DFT results

At the HSE06 level, the As(Ge)-S(Ge) complex in germanium (Ge) (in its lowest form at each charge) shows a change in formation energy at a hydrostatic volume change of -1.5% (charge +1, Fermi level at the valence band top) of 27 meV, a change in formation energy at a hydrostatic volume change of +1.5% (charge +1, Fermi level at the valence band top) of -30 meV, a change in formation energy at -2% biaxial strain in the (001) plane in the most favourable orientation (charge +1, Fermi level at the valence band top) of 120 meV, a change in formation energy at +2% biaxial strain in the (001) plane in the most favourable orientation (charge +1, Fermi level at the valence band top) of 102 meV, a change in formation energy at -1% strain under uniaxial stress along [110] in the most favourable orientation (charge +1, Fermi level at the valence band top) of 26 meV and a change in formation energy at +1% strain under uniaxial stress along [110] in the most favourable orientation (charge +1, Fermi level at the valence band top) of -24 meV.
At the HSE06 level, Se on Si's site next to Te on Si's site in diamond cubic Si (Fd-3m) (in its lowest form at each charge) shows a change in formation energy at a hydrostatic volume change of -1.5% (charge 0) of 139 meV, a change in formation energy at a hydrostatic volume change of +1.5% (charge 0) of -139 meV, a change in formation energy at -2% biaxial strain in the (001) plane in the most favourable orientation (charge 0) of 110 meV, a change in formation energy at -1% strain under uniaxial stress along [110] in the most favourable orientation (charge 0) of 22 meV and a change in formation energy at +1% strain under uniaxial stress along [110] in the most favourable orientation (charge 0) of -73 meV.